First-principles data

When the gas-phase dissociation WO(OMe)2 → W(OMe)2 + O is calculated with r2SCAN-D4//ωB97X-D3(BJ) (remark: not checked against measurements; a ground state's spin is unsure), the energy required to break the bond at T = 0 K is 7.82 eV.

We ran ωB97X-D3(BJ) on gaseous Si(nPr)⁻ (triplet, anion of: propylsilicon) and found that its E$_{ZPE}$ is 2.521 eV.

We ran TASK on N_O accompanied by added F near the interface of an a-SiO$_{2}$ layer on a-InGaZnO$_{4}$ (model #2) (1.5 Å into the a-InGaZnO$_{4}$ from interface 1) (remark: one site in one model; one charge is only metastable; the glass itself may hold the carrier; includes a wider rearrangement of the stack; an unsure charge correction; its depth differs with its charge; the same calculation in HSE06 missed its lab check) and found that its +4/+3 trap level above the valence band edge of amorphous InGaZnO$_{4}$ is -0.97 eV.

When oxygen vacancy in amorphous indium–zinc oxide (In:Zn atomic ratio 5:1) (number of atoms: 174, sample index: 3) is calculated with HISS (remark: a learned potential made the glass; not checked against measurements; corrected for the glass's own relaxation), the E$_{c}$ − E(+2/0), lowest-energy site for each charge state is -0.32 eV.

We ran rev-vdW-DF2 on Al(CH$_{3}$)$_{3}$F on Rh(111) (remark: a bond is so stretched that an adsorbate may be little more than its pieces; a pose with a barely broken bond is lower; some starts fell apart, so it may be short-lived) and found that its d$_{min}$(C–Rh), adsorbate C to surface Rh is 2.09 Å, its d$_{min}$(F–Rh), adsorbate F to surface Rh is 2.35 Å, its Al–C bond distance in the adsorbate is 1.95 Å and its Al–F bond distance in the adsorbate is 1.72 Å.

We ran PBE0-D3(BJ)/SMD//B3LYP-D4 on the breaking of the W-O bond in a cluster model of WO$_{3}$, WO$_{2}$(OH)-OWO$_{2}$OH, on reaction with H$_{2}$PO$_{4}$⁻ in the aqueous phase (plus 3 explicit H2O, etchant conc. 1 M, route beginning with attachment of the incoming group to the metal) (remark: this method missed its lab check; the metal has fewer neighbors than in many solids, so may react far more easily than its film; the metal may hold too few waters; ωB97M-V's barriers on metals are below measured ones; forms with a further bridge, which can be much lower, were left out) and found that its largest free energy barrier at 25 °C measured from the reactants or any preceding minimum is 40.1 kJ mol⁻¹ and its log10 of the Eyring rate constant per bond (s⁻¹) at 25 °C and 1 M etchant is 5.8.

When CH$_{2}$CHCH$_{2}$-precovered Mo(110) (2.7 CH$_{2}$CHCH$_{2}$ per nm²) with adsorbed N$_{2}$H$_{4}$ (cell cross-section 1.12 nm^2) is calculated with r2SCAN+rVV10//rev-vdW-DF2 (remark: the same calculation in rev-vdW-DF2 missed its lab check on clean surfaces), the binding energy to the surface (negative if bound) is -1.17 eV and the adsorption energy difference from the bare surface (positive if weaker) is 0.70 eV.

We ran HSE06 on r2SCAN geometries on a Zn atom (bonded to 3 O; to 4 O without the defect; 3.59 Å from the defect) at an O vacancy holding two H (charge +2; as one H on metal and a hydroxyl; the missing O was bonded to 2 In and 1 Ga; nearest metals Ga at 1.9 Å, In at 2.1 Å, In at 2.2 Å, Ga at 3.2 Å and Ga at 3.2 Å) in amorphous multicomponent oxide with In, Ga and Zn cations in a mole ratio of 1:3:2 (remark: such values missed their lab check; a learned potential made the glass) and found that its zinc-67 quadrupolar coupling C_Q is 50.6 MHz.

When the reaction C4H10O3P* + H2 → BuPO3H2 + H* at a full inhibitor layer of butylphosphonic acid (bound by BuPO3H2 → PC4H10O3* + ½ H2; 5.4 per nm²) on clean (111) facet of Cu (simulation cell cross-section 1.48 nm²) is calculated with r2SCAN+rVV10 (remark: this method missed its lab check on layers' densities and losses; includes a rearrangement of the surface; other bonds change too; the saddle may be that of another motion; the top comes before the co-reactant splits), the activation barrier from the adsorbed state is 0.92 eV.

We ran transition-state theory on r2SCAN+rVV10 on the reaction PH3(g) → PH2* + H* (dissociative adsorption) at the two atoms of the upper terrace's last dimer (bare Si and bare Si) on clean Si(001)-(2×1) surface with rebonded SB step edges (periodic surface cell, 4.73 nm²) (remark: this method missed its lab check on barriers; a bare dimer is flat rather than buckled in some state; the steps were kept buckled, though a level form with spins is lower in some methods) and found that its log10 of the reaction rate per free site in s⁻¹ from the gas at 1 Torr and 600 °C is 4.5, its log10 of the reaction rate per free site in s⁻¹ from the gas at 1 Torr and 800 °C is 4.2, its log10 of the reaction rate per free site in s⁻¹ from the gas at 1 Torr and 1000 °C is 4.0, its common logarithm of the rate constant in s⁻¹ for the adsorbed reactant to cross the barrier at 400 °C is 6.5, its common logarithm of the rate constant in s⁻¹ for the adsorbed reactant to cross the barrier at 600 °C is 7.8 and its common logarithm of the rate constant in s⁻¹ for the adsorbed reactant to cross the barrier at 800 °C is 8.7.

When migration of the phosphorus interstitial in cubic wolfram (W) [Im$\bar{3}$m] (at the highest-energy saddle point for 3D diffusion, P coordinated by 6 W) is calculated with DFT-r2SCAN, the Bader charge on P is -0.96 e and the V$_{Bader}$(P) is 12.8 Å³.

When the gas-phase dissociative electron attachment e⁻ + Mo(NtBu)(OH) → Mo(NtBu)⁻ + OH is calculated with PBE0-D3(BJ)//ωB97X-D3(BJ) (remark: not checked against measurements), the thermochemical threshold at 0 K is 4.35 eV.

When the reaction AlClI* → AlI* + Cl* on Al-terminated Al3Ta(110) is calculated with harmonic transition-state theory on r2SCAN+rVV10//rev-vdW-DF2 (remark: the same calculation in rev-vdW-DF2 missed its lab check on barriers; the surface itself rearranges), the log₁₀(k_−1/s⁻¹), reverse step, per site with θ = 1 for each reacting adsorbate, T = 300 °C is 12.7.

We ran PBE0-D3(BJ)/SMD//B3LYP-D4 on aqueous-phase H$_{2}$SO$_{4}$ attack cleaving the B–O linkage of a B(OH)$_{2}$-OSi(OH)$_{3}$ cluster representing borosilicate glass (associative route in 1 M pre-associated etchant with 3 extra explicit solvent waters) (remark: this method missed its lab check) and found that its largest free energy barrier at 25 °C measured from the reactants or any preceding minimum is 60.9 kJ mol⁻¹ and its log10 k (Eyring, per bond, k in s⁻¹, 25 °C, 1 M preassociated etchant) is 2.1.

When an O atom (bonded to 3 Ga at 1.83 to 1.91 Å) in amorphous Ga2O3 (defect-free, quenched sample 4) is calculated with HSE06 on r2SCAN geometries (remark: such values missed their lab check; a learned potential made the glass), the ¹⁷O NMR quadrupolar coupling parameter C_Q is 5.39 MHz.

When AlMe2Cl adsorbed on bare bixbyite Y2O3(111) (intact molecule, surface coverage 0.52 nm^-2) is calculated with r2SCAN+rVV10 (remark: not checked against measurements; partly dissociated, with a bond stretched by over 18%), the adsorption energy referenced to half a gas-phase [AlMe2Cl]2 molecule is -2.88 eV.

We ran ωB97X-D3(BJ) on the gas-phase reaction NH3 + Si(O)(OSiH3)2 → Si(OH)(NH2)(OSiH3)2 (second reactant: a molecular model of a silanone, which is an Si=O; surface modeled: silica) and found that its length of the reacting H–N bond in the first reactant is 1.01 Å and its Mayer bond order (MBO) of the reactive H–N bond in the first reactant is 1.00.

We ran a collision-limit estimate on ωB97M-V//PBE0-D3(BJ) on the gas-phase reaction HfF4(NH2Me) → HfF4 + MeNH2 (remark: not checked against measurements) and found that its log10 of an upper bound on the high-pressure rate constant in s⁻¹ at 200 °C is 5.3, its log10 of an upper bound on the high-pressure rate constant in s⁻¹ at 300 °C is 7.4 and its log10 of an upper bound on the high-pressure rate constant in s⁻¹ at 400 °C is 8.9.

We ran transition-state theory on optB88-vdW//r2SCAN+rVV10 on MoCl5 adsorbed on a full inhibitor layer of ethanol (bound by EtOH → C2H5O* + ½ H2; 5.7 per nm²), less one molecule per cell, on clean (0001) facet of Ru (simulation cell cross-section 1.57 nm²) (remark: not checked against measurements; the inhibitors move aside, over an unknown barrier; with estimated vibrations) and found that its Arrhenius activation energy of molecular desorption at 400 °C is 4.17 eV, its 250 °C rate constant for desorption as the intact molecule, as log10(k/s⁻¹) is -21.6, its 400 °C rate constant for desorption as the intact molecule, as log10(k/s⁻¹) is -12.6 and its 550 °C rate constant for desorption as the intact molecule, as log10(k/s⁻¹) is -6.9.

When an O atom (bonded to 3 In and 1 Ga; 2.55 Å from the defect) at interstitial H (charge -1; as a hydroxyl; nearest metals Zn at 2.3 Å, In at 2.5 Å, In at 2.6 Å, In at 2.7 Å and In at 2.9 Å) in a-InGaZnO$_{4}$ model prepared by cooling at 270 K/ps is calculated with LAK on r2SCAN geometries (remark: such values missed their lab check; a learned potential made the glass; metals trap two of the electrons, and in HSE06 such forms are almost never as stable as charge +1), the ¹⁷O NMR quadrupolar coupling parameter C_Q is 3.43 MHz.

We ran ωB97M-V//ωB97X-D3(BJ) on gaseous OsCp2 (name: bis(cyclopentadienyl)osmium) and found that its vertical IP is 6.90 eV.

We ran B2GP-PLYP-D3(BJ)//ωB97X-D3(BJ) on the gas-phase dissociative ionization e⁻ + Si(allyl)F3 → SiF3⁺ + allyl + 2 e⁻ (remark: not checked against measurements) and found that its thermochemical threshold at 0 K is 12.67 eV.

We ran HISS on V_O + N near the interface of a-Al$_{2}$O$_{3}$ on a-InGaZnO$_{4}$ (2.0 Å into the a-Al$_{2}$O$_{3}$ from interface 2) (remark: one site in one model; a lower structure may be missing; not checked against measurements) and found that its binding energy of N relative to a free N atom (positive if bound), Fermi level at the CBM of amorphous InGaZnO$_{4}$ is 3.93 eV.

When polar orthorhombic (Pca21) Hf0.5Zr0.5O2 with Dy on 18.8% of the cation sites and compensating vacancies on 4.69% of the O sites (stress-free, one quasi-random Hf13Zr13Dy6O61 cell, single domain, axis 1 the long one and 3 along the polarization as counted from fluorite) is calculated with r2SCAN+rVV10 (remark: not checked against measurements; the polar phase is strongly distorted; a more distorted form of the stress-free polar phase is lower), the e$_{31}$ is 0.74 C/m2, the e$_{32}$ is -0.32 C/m2, the e$_{15}$ is 0.17 C/m2 and the e$_{24}$ is 0.44 C/m2.

When the reaction Ti(N(CH3)2)* → Ti* + N(CH3)2* on N/Ti-terminated TiN(100) is calculated with harmonic transition-state theory on rev-vdW-DF2 (remark: this method missed its lab check on barriers; an earlier saddle may be higher), the log₁₀ of the forward rate constant k$_{f}$ (s⁻¹) at 200 °C is -1.1, the log₁₀ of the forward rate constant k$_{f}$ (s⁻¹) at 300 °C is 1.3, the log₁₀ of the forward rate constant k$_{f}$ (s⁻¹) at 400 °C is 3.0 and the log₁₀(k_−1/s⁻¹), reverse step, per site with θ = 1 for each reacting adsorbate, T = 300 °C is 11.1.

When the reaction O-H* + AlMe3 → O-AlMe2* + CH4 (AlMe3 = trimethylaluminium) on amorphous Al$_{2}$O$_{3}$ with 7.2 OH/nm² (simulation cell cross-section 1.11 nm²) is calculated with ωB97M-V//r2SCAN+rVV10 (remark: not checked against measurements; one patch of a glass that a learned potential made; the slab has a lower form), the reaction energy before product desorption, relative to the separated reactants is -3.57 eV, the reaction energy between isolated reactants and isolated products is -3.35 eV and the byproduct desorption energy, E$_{des}$ is 0.22 eV.

We ran r2SCAN-D4//ωB97X-D3(BJ) on the gas-phase ion-pair formation e⁻ + RuEt(CO)2 → RuEt(CO)⁻ + CO⁺ + e⁻ (remark: not checked against measurements; a ground state's spin is unsure) and found that its thermochemical threshold at 0 K is 15.04 eV.

When a ligand-exchange intermediate for ZnCl$_{2}$(g) + Al(C$_{2}$H$_{5}$)$_{3}$(g) → Zn(C$_{2}$H$_{5}$)Cl(g) + Al(C$_{2}$H$_{5}$)$_{2}$Cl(g) (singlet state, old and new bonds both present) is calculated with ωB97X-D3(BJ), the separation of the aluminum and chlorine atoms between which the reaction forms a bond is 2.29 Å and the bond order (Mayer) of the Al–Cl bond formed on going from reactants to products is 0.57.

When Sc on In's site at the antiphase boundary on (110) in cubic indium monoarsenide (InAs) [F$\bar{4}$3m] (laterally displaced from the ideal structure, net charge 0 e (e > 0)) is calculated with PBEsol on r2SCAN geometries (remark: not checked against measurements), the E$_{seg}$ at the site nearest the fault plane, negative for binding is 0.671 eV and the segregation energy at the lowest-energy site near the fault (negative = bound) is -0.035 eV.

When Na single atom + 2 V_S (adjacent, both top layer) in free-standing 1H-MoS$_{2}$ monolayer (at the saddle point for penetration through the sheet) is calculated with r2SCAN+rVV10, the height relative to the layer mid-plane (negative below) is -0.10 Å, the Bader charge of Na is 0.77 e, the Na magnetic moment (Hirshfeld) is 0.02 Bohr magnetons, the total spin moment of the cell is 1 Bohr magnetons, the shortest Na-S distance is 2.48 Å and the shortest Na-Mo distance is 2.63 Å.

We ran B3LYP-D4/C-PCM on the third saddle point along the reaction path for Y–O bond rupture by HF in water-solvated YCl$_{2}$(H$_{2}$O)-OY(OH)$_{2}$(H$_{2}$O) (cluster model for Y$_{2}$O$_{3}$) (3 further explicit waters, etchant at 1 mol/L, a path on which the metal first binds the new group; at this point: Y-O breaks) and found that its d(Y–O) for the bond to the leaving group is 3.295 Å and its imaginary-mode frequency ν$_{i}$ (magnitude) is 80 cm^-1.

When the reaction O-H* + (O)2Ti(OiPr)2* → (O)3Ti(OiPr)* + iPrOH (later ligand exchange; following O-H* + Ti(OiPr)4 → O-Ti(OiPr)3* + iPrOH and then O-H* + O-Ti(OiPr)3* → (O)2Ti(OiPr)2* + iPrOH; the grafted Ti is bonded to two O of the surface) on hydroxylated anatase TiO$_{2}$(001) with 4.7×10¹⁴ cm⁻² terminal OH groups (periodic surface cell, 1.28 nm²) is calculated with r2SCAN+rVV10, the ΔE$_{ZPE}$ of activation is -0.02 eV.